Calculated properties

Within optB86b-vdW, neutral As_P (site 6 of 6) in Al6GaP6As (space group No. 160) (42-atom cell, from the pure elements) (remark: doubtful: it includes the strain energy of another functional's geometry) is found to have an E_form of 0.38 eV. Within r2SCAN meta-GGA, neutral N_i in AuSc4SeS2 (space group No. 10) (32-atom cell, from the pure elements) is found to have an E_form of -0.36 eV. Within PET-MAD-S 1.6 (machine-learned potential), neutral C_N in Hf2TiC2N (space group No. 156) (24-atom cell, from the pure elements) is found to have an E_form of 1.86 eV. Within HSE06 hybrid DFT, neutral Va_Ag in AgS2 (space group No. 205) (24-atom cell, S-rich) (remark: doubtful: it includes the strain energy of another functional's geometry) is found to have an E_form of 1.13 eV.